HSE06 ΔSCF on r2SCAN+rVV10 geometries gives a Xe atom (bonded to 2 F) of intact adsorbed XeF2 on bare monoclinic HfO2(001) (coverage 0.95 per nm²) (remark: its lab check passed, but had no case like this; the surface is metastable, as it has a lower form; at best metastable, as a reacted form is lower; less sure, as electrons probably drifted into a level that the hole pulls down) a Xe 3d5/2 BE (vs. E_vac of the adsorbate-free surface, one-point calibration to experiment) of 678.51 eV.